DFT results

crystal  space group  functional  formation energy [eV/atom]
triclinic C5H8O3S  P-1  r²SCAN+rVV10  -0.41
rhombohedral MgHgCl2  R-3m  r²SCAN+rVV10  -1.58
orthorhombic EuDyCuS3  Pnma  r2SCAN  -1.94
hexagonal Na2MgSn  P6_3/mmc  r2SCAN  -0.28
tetragonal TiMnPt2  P4/mmm  r2SCAN  -0.86
monoclinic Tl2AgInBr6  P2_1/c  r²SCAN+rVV10  -0.88
rhombohedral FeU3(PO4)6  R3  r²SCAN+U  -2.77
tetragonal KRuRhAs2  I-4m2  r2SCAN  -0.65
Zr2Ni3PtSi4  P-4m2  r2SCAN  -0.87
monoclinic SrCa2F7  Cm  r2SCAN  -3.76
triclinic C12H19NNiSi  P-1  r²SCAN+rVV10  -0.07
rhombohedral Mg2Al3TiS8  R-3m  r2SCAN  -1.42
monoclinic AuGeTe  P2_1/c  r²SCAN+rVV10  -0.01
monoclinic CsMnMo2O8  C2/m  r²SCAN+U  -2.05
Ac(OH)Br2  P21/m  r²SCAN+rVV10  -2.29
orthorhombic Mg2Pd3Ga  Cmmm  r2SCAN  -0.71
orthorhombic Mn2GaAl  Pmmm  r2SCAN  -0.28
orthorhombic CoAuSnSe3  Cmcm  r2SCAN  -0.24
monoclinic Ca4Co2NiC5  C2/m  r2SCAN  -0.15
tetragonal MgAu2Zn2  I4/mmm  r2SCAN  -0.33
C8H20N2O4  P-1  r²SCAN+rVV10  -0.46
cubic MnNiPdAl  F-43m  r2SCAN  -0.56
monoclinic K3Ca(AsO4)2  C2/m  r2SCAN  -1.96
Ca4NpN4  C2/m  r2SCAN  -1.25
Na3USn2Se6  C2/m  r²SCAN+rVV10  -1.11
orthorhombic Y3Sc2Al3  Immm  r2SCAN  -0.35
TlRuCl6  R-3m  r²SCAN+rVV10  -0.87
monoclinic Rb5ClF4  C2/m  r²SCAN+rVV10  -2.76
rhombohedral PdAu2Sn4  R-3m  r2SCAN  -0.19
monoclinic La4C7  P2_1/c  r2SCAN  -0.33
trigonal KAcZn2H8  P-3  r2SCAN  -0.29
K3CuMg2Cl9  C2/m  r2SCAN  -1.89